Simulation summary

Crystal	Symmetry	Theory	Mean Bader basin volume (Zr) [Å³]	Mean Bader basin volume (Ge) [Å³]
Zr5Ge4	Pnma	DFT-r2SCAN	15.7	23.9